DFT results

formula, symmetry, case, theory, remark, result
hexagonal tantalum niobium nitride (Ta2NbN3), P-62c, -, PBEsol+DMFT, -, largest lasting moment of a d shell in the paramagnet 0.041 μB; largest instantaneous moment of a d shell 1.569 μB; mass enhancement of the quasiparticles 1.025
cubic manganese rhodium bismuth antimonide (Mn4Rh4BiSb3), P-43m, -, PBEsol+DMFT, -, largest lasting moment of a d shell in the paramagnet 3.745 μB; largest instantaneous moment of a d shell 3.874 μB
monoclinic Mn2Fe intermetallic, C2/c, -, PBEsol+DMFT, -, largest lasting moment of a d shell in the paramagnet 0.352 μB; largest instantaneous moment of a d shell 2.063 μB; mass enhancement of the quasiparticles 1.483
tetragonal manganese zinc cobalt selenide (MnZn2CoSe4), P-42m, -, PBEsol+DMFT, -, largest lasting moment of a d shell in the paramagnet 4.673 μB; largest instantaneous moment of a d shell 4.708 μB
tetragonal SrCo2Pb2 intermetallic, I4/mmm, -, PBEsol+DMFT, -, largest lasting moment of a d shell in the paramagnet 0.407 μB; largest instantaneous moment of a d shell 1.483 μB; mass enhancement of the quasiparticles 1.662
tetragonal molybdenum iridium silicide (Mo2IrSi3), P4/mmm, -, PBEsol+DMFT, -, largest lasting moment of a d shell in the paramagnet 0.127 μB; largest instantaneous moment of a d shell 1.727 μB; mass enhancement of the quasiparticles 1.102
tetragonal RuAl7 intermetallic, P4/mmm, -, PBEsol+DMFT, -, largest lasting moment of a d shell in the paramagnet 0.078 μB; largest instantaneous moment of a d shell 1.397 μB; mass enhancement of the quasiparticles 1.040
V4C3O, Cmmm, -, PBEsol+DMFT, -, largest lasting moment of a d shell in the paramagnet 0.099 μB; largest instantaneous moment of a d shell 1.758 μB; mass enhancement of the quasiparticles 1.244
tetragonal ZrCrAu8 intermetallic, P4/m, -, PBEsol+DMFT, -, largest lasting moment of a d shell in the paramagnet 4.334 μB; largest instantaneous moment of a d shell 4.420 μB
orthorhombic Nb2Zr2CO3, Cmmm, at the lattice parameters of Zr2Nb2CN3, PBEsol+DMFT, -, largest lasting moment of a d shell in the paramagnet 0.185 μB; largest instantaneous moment of a d shell 1.607 μB; mass enhancement of the quasiparticles 1.140
trigonal zirconium molybdenum sulfide (ZrMo2S8), P-3m1, -, PBEsol+DMFT, -, largest lasting moment of a d shell in the paramagnet 0.038 μB; largest instantaneous moment of a d shell 1.728 μB
rhombohedral chromium tin sulfide (CrSnS2), R-3m, -, PBEsol+DMFT, not the ground state, largest lasting moment of a d shell in the paramagnet 2.975 μB; largest instantaneous moment of a d shell 3.222 μB